Compound & Space group & System & Method & Remark & Result \\
\hline
gas-phase dissociative electron attachment e⁻ + acac → CH3CCHC(O)CH3⁻ + O & - & parent molecule: the neutral radical of the acetylacetonato ligand & ωB97M-V//ωB97X-D3(BJ) & not checked against measurements & thermochemical threshold energy at 0 K 4.02 eV \\
CH$_3$⁻ + CF$_2$ fragmentation channel in DEA to gaseous CH$_3$CF$_2$ & - & parent molecule: 1,1-difluoroethyl radical & r²SCAN-D4//ωB97X-D3(BJ) & not checked against measurements & thermochemical threshold energy at 0 K 2.84 eV \\
one N atom replacing one O atom in amorphous In-Ga-Zn oxide (In:Ga:Zn atomic ratio 4:1:1) & - & on the site of a host O formerly bound to In (2.12 Å), In (2.15 Å), In (2.17 Å) and In (2.20 Å) & DD-PBE0 & a learned potential made the glass; not checked against measurements, and a related check on crystals missed; a single hole may be bound too weakly; one site in one model & transition level below conduction band (+1/0) 0.63 eV; transition level below conduction band (0/-1) 1.29 eV; transition level above valence band (+1/0) 2.23 eV; transition level above valence band (0/-1) 1.57 eV \\
bare (0001) face of ruthenium & - & reaction Hthd → C11H19O2* + H* (by C-H scission; Hthd = 2,2,6,6-tetramethyl-3,5-heptanedione (enol)), 1.57 nm² of surface per supercell & r²SCAN+rVV10 & - & C-H distance at the transition state (a bond that the reaction breaks) 1.57 Å; lower bound on the transition state's imaginary frequency 887 cm-1; zero-point correction to the transition-state energy (relative to the separated reactants) -0.30 eV \\
bare TiN(100) & - & reaction [C2H6N]* + MoCp2H2 → H* + [C2H6N]MoH(C5H5)2 (MoCp2H2 = bis(cyclopentadienyl)dihydridomolybdenum) at a full inhibitor layer of bis(dimethylamino)dimethylsilane (bound by SiMe2(NMe2)2 → SiC4H12N* + C2H6N*; 1.1 per nm²), 1.78 nm² cell & rev-vdW-DF2//r²SCAN+rVV10 & not checked against measurements & reaction energy (from the separated reactants to the separated products) 1.30 eV \\
clean GaN(000$\bar{1}$)-(2×2) with Ga adatoms & - & reaction H2(g) → H* + H* (dissociative adsorption; H goes to the N rest atom and H to the Ga adatom) at an adatom and the nearest rest atom (bare Ga and bare N), slab model with a 1.05 nm² lateral cell & r²SCAN+rVV10 & - & length of the new H-N bond in the product 1.02 Å; length of the new H-Ga bond in the product 1.53 Å \\
half-OH, half-H terminated Si(100)-(2×1) surface (one of each per dimer, every OH on the same side of the row) with F in place of 3.4 OH per nm² & - & periodic surface cell, 1.18 nm² in area & r²SCAN+rVV10 & from a provisional projection & mean ICOHP of the intact back bonds to Si before the modification (surface Si bonded to 1 F of the added atoms) -5.38 eV; mean ICOHP of the intact back bonds to Si after the modification (surface Si bonded to 1 F of the added atoms) -5.48 eV \\
gas-phase dissociative electron attachment e⁻ + Ta(NtBu) → Ta + NtBu⁻ & - & - & ωB97M-V//ωB97X-D3(BJ) & not checked against measurements; unsure, as CCSD(T) disagrees; an atom's spin-orbit lowering may be too small & thermochemical threshold energy at 0 K 5.23 eV \\
freestanding ZrO$_2$ membrane with (011) faces and 8 cation layers, derived from the polar oIII polymorph (Pca2_1) & - & polar c axis, 1 O replaced by N on the positive surface and 1 by F on the negative surface per 38 Å² cell & r²SCAN+rVV10 & not checked against measurements & mean bond length of N bound to 4 cations (inside the film) 2.13 Å; mean Bader charge of N bound to 4 cations (inside the film) -1.65 e \\
monolayer MoS2, after replacing 2.9 S per nm² by 2 O each & - & removal of one surface atom as MoO3(g), 1.40 nm² cell & HSE06//r²SCAN+rVV10 & not checked against measurements; a rebuilt layer, which a real surface needn't reach; an upper bound; this coverage is unstable against its neighbours, or a lower structure was missed & removal energy (at the easiest site found, with any ligands taken from the surface) 4.68 eV \\
SiCl4 adsorbed on amorphous Si2N2O with 1.7 NH2, 3.4 OH and 3.4 NH per nm² & - & coverage 0.85 per nm², intact & ωB97M-V//r²SCAN+rVV10 & not checked against measurements; one small patch, and a learned potential made the glass; the surface is metastable, as it has a lower form & adsorption energy (negative if bound) -0.50 eV \\
EI fragmentation of gaseous Al(OAc) to Al⁺ (Al(OAc) + e⁻ → Al⁺ + OAc + 2e⁻) & - & - & r²SCAN-D4//ωB97X-D3(BJ) & not checked against measurements & thermochemical threshold energy at 0 K 11.14 eV \\
β-ZrF4(-111) & - & ligand transfer F* + Si(CH3)4 → CH3* + SiF(CH3)3, which hands CH3 to a top Zr atom (originally bonded to 6 F), 1.80 nm² cell & RPBE//r²SCAN+rVV10 & not checked against measurements & adsorption energy before reaction (negative if bound) 0.37 eV; reaction energy (from the separated reactants to the separated products) 0.95 eV; reaction energy (from the separated reactants to the adsorbed products, before desorption) 1.05 eV; desorption energy of the gaseous product -0.10 eV \\
gas-phase reaction SiH3Ph → SiH2 + C6H6 & - & - & r²SCAN-D4//PBE0-D3(BJ) & not checked against measurements & reaction enthalpy at 298 K 242.4 kJ/mol \\
amorphous Ga$_2$O$_3$ & - & O atom (bonded to 3 Ga at 1.89 to 1.95 Å), defect-free, melt-quenched sample 2 & r²SCAN & such values missed their lab check; a learned potential made the glass & quadrupole coupling C_Q of ¹⁷O 5.62 MHz; field-gradient asymmetry η 0.05 \\
a polycrystalline fcc Ir interconnect line with a 1 nm nonconducting liner & - & trench twice as deep as wide, 295 K, diffuse walls, grain length three times the conductor's width & PBEsol + spin-orbit coupling + a Boltzmann-Landauer line model & not checked against measurements; some of the line model's inputs missed their lab checks & resistance per length (12 nm wide trench) 418 Ω/μm \\
a-Rh$_{65}$C$_{35}$ & - & simulated melt quench, clamped nuclei & r²SCAN + Kubo-Greenwood on PBEsol geometries & this method missed its lab check on glasses; some light atoms bonded to each other; a learned potential made the glass & residual resistivity 139 μΩ cm \\
Hf$_{0.5}$Zr$_{0.5}$O$_2$:Ca (Pca2₁, 3.12% cation-site substitution, 1.56% of O sites vacant for charge balance) & - & film orientation (111), biaxial strain 0%, one Zr$_{16}$Hf$_{15}$CaO$_{63}$ SQS, switching path: uniform, via Pbcm, oxygen through the cation planes & r²SCAN & not checked against measurements & switching barrier 162.4 meV per formula unit; energy of the reversed state relative to the start, with the dopants left in place 0.8 meV per formula unit; spontaneous polarization (half the charge switched along c) 67.1 μC/cm² \\
amorphous HfO$_2$ surface at a coverage of 6.7 OH per nm² & - & S atom (in ClOS; bonded to O and Cl, and to O of the surface; accepting an H bond from O) of reacted SOCl2 (split into ClO2S (with O from the slab, on Hf) and Cl (on Hf)), coverage = 0.84/nm2 & r²SCAN on r²SCAN+rVV10 geometries & one small patch, and a learned potential made the glass; other products may be lower & Bader charge of S (ground state) 2.23 e \\
gaseous ZrCl4(C2H4)⁺ & - & doublet, in loosely held pieces, cation of: tetrachloro(ethylene)zirconium & ωB97X-D3(BJ) & DFT may falsely share the charge between the ion's pieces & Hirshfeld charge on the Zr atom 0.69 e; least positive Hirshfeld charge on one Cl atom -0.11 e; most positive Hirshfeld charge on one Cl atom 0.01 e; Hirshfeld spin population on the Zr atom 0.02; lowest Hirshfeld spin population on one Cl atom 0.00; highest Hirshfeld spin population on one Cl atom 0.24 \\
adsorbate-free Cu (111) facet & - & C atom (bonded to 3 H and S) of intact adsorbed MeSH, coverage = 1.14/nm2 & r²SCAN on r²SCAN+rVV10 geometries & - & Bader charge of C (ground state) -0.16 e; Bader charge of C (with the core hole, counting its charge) -1.13 e; adsorbate's gain of Bader electrons with the core hole (which overstates the charge transfer) 0.57 \\
low quartz (SiO$_2$) & - & B interstitial, charge +2, spin 1/2, about C1 symmetry, nucleus: B with 3 O at 1.48 to 1.54 Å and 1 Si at 2.33 Å, part of the defect and with the most spin & DD-PBE0 on HSE06 geometries & this charge is never the stable one & isotropic ¹¹B hyperfine coupling a 671 MHz; axial ¹¹B hyperfine coupling b (A∥ = a + 2b) 42.7 MHz; quadrupole coupling eQVzz/h of ¹¹B -1.98 MHz; net spin on the atom (in its Voronoi cell) 0.739 electrons \\
reaction of [BF$_2$(OH)-OH]⁻ with HF in water that breaks the B-O bond of the anion & - & extra explicit H2O: 3, etchant: 1 mol/L, mechanism: dissociative & DLPNO-CCSD(T)/CBS//B3LYP-D4 plus ωB97M-V/SMD solvation & this method missed its lab check; rough, as its top isn't a saddle & Gibbs energy barrier at 25 °C (largest rise from the reactants or any minimum reached first) 62.6 kJ/mol; log10 of the Eyring rate per bond in s⁻¹ (25 °C, 1 mol/L of etchant) 1.8 \\
amorphous Al2O3 with 7.2 OH per nm² & - & Mo(CO)6 adsorbed on a full inhibitor layer of 2,2,6,6-tetramethyl-3,5-heptanedione (enol) (bound by Hthd + OH* → C11H19O2* + H2O; 1.8 per nm²), less one molecule per cell,, 1.11 nm² cell & r²SCAN+rVV10 & not checked against measurements; one patch of a glass that a learned potential made; the slab has a lower form & molecular adsorption energy (negative if bound) -0.75 eV \\
wurtzite ZnO & P6$_3$mc, hexagonal & vacancy–Al complex (v$_{\mathrm{Zn}}$–Al$_{\mathrm{Zn}}$), energetically preferred configuration in each charge state & r²SCAN & not checked against measurements & relaxation volume (charge -1, Fermi level at the valence band top) -4.1 Å³; relaxation volume (charge -1, Fermi level at the conduction band bottom) -5.7 Å³; slope of the formation energy with tensile biaxial strain in the (001) plane (charge -1, Fermi level at the valence band top) 21 meV/%; slope of the formation energy with tensile strain under uniaxial stress along [100] (charge -1, Fermi level at the valence band top, minimum over orientations) -3 meV/%; slope of the formation energy with tensile strain under uniaxial stress along [100] (charge -1, Fermi level at the valence band top, maximum over orientations) 12 meV/% \\
insertion reaction MoOF$_4$ + SiF$_2$ → MoO(SiF$_3$)F$_3$ in the gas phase & - & - & PW6B95-D3(BJ)//ωB97X-D3(BJ) & the same calculation in ωB97M-V missed its lab check on transition metals' reaction enthalpies & reaction enthalpy at 298 K -173.0 kJ/mol \\
β-Si3N4(0001) with 6.0 NH2 and 6.0 NH per nm² & - & Cl atom (in AlCl2H5HfN3; bonded to Al; accepting 2 H bonds from N) of the adsorbed product of the step Hf-N-H* + AlCl3 → Hf-N-AlCl2* + HCl (earlier: HfCl4 binds at N-H and loses Cl as HCl, then NH3 replaces the grafted group's Cl with NH2, releasing HCl (three times)), coverage 0.67 per nm² & r²SCAN ΔSCF on r²SCAN+rVV10 geometries & its lab check passed, but had no case like this; the product may have lower forms & core-level Cl 2p3/2 binding energy (from the vacuum level of the adsorbate-free surface, calibrated to one measured line) 202.69 eV \\
Ti(CH$_3$)I$_3$ on Al-terminated gamma-TiAl(110) & - & - & optB88-vdW//rev-vdW-DF2 & the same calculation in rev-vdW-DF2 missed its lab check & formation energy (against Ti(s), CH4(g), HI(g) and H2(g)) -5.31 eV \\
a shorted capacitor of tetragonal (P4mm) BaTiO3 (001) between Ir-ended IrAl(001) electrodes & - & 16 cation planes thick, ending in TiO2 below and BaO above, CsCl-type IrAl strained to fit the film, abrupt single-domain model, polarized toward the top interface & spin-polarized r²SCAN+rVV10 on geometries relaxed without spin & the same calculation in HSE06 missed its lab check; the electrode is strained by up to 6.2% & electron barrier (interface that the polarization points away from) 0.39 eV; electron barrier (interface that the polarization points toward) 0.73 eV; hole barrier (interface that the polarization points away from) 1.84 eV; hole barrier (interface that the polarization points toward) 1.50 eV \\
one Mo atom on suspended single-layer 1H-MoTe$_2$ with one O substituting for Te on the upper side & - & - & RPBE on r²SCAN+rVV10 geometries & not checked against measurements & barrier to pass through the sheet from its deepest site 3.51 eV \\
the reaction SiHF* → SiH* + F* on Mo(110) & - & - & harmonic transition-state theory on optB88-vdW//rev-vdW-DF2 & the same calculation in rev-vdW-DF2 missed its lab check on barriers & log10 of the forward rate constant in s⁻¹ (200 °C) 3.1; log10 of the forward rate constant in s⁻¹ (300 °C) 4.7; log10 of the forward rate constant in s⁻¹ (400 °C) 5.9; log10 of the backward rate constant in s⁻¹ (300 °C, per site at unit coverages) 5.8 \\
the gas-phase dissociative electron attachment e⁻ + InMe2(SiH3) → InMe2⁻ + SiH3 & - & - & ωB97M-V//ωB97X-D3(BJ) & not checked against measurements & thermochemical threshold energy at 0 K 1.48 eV \\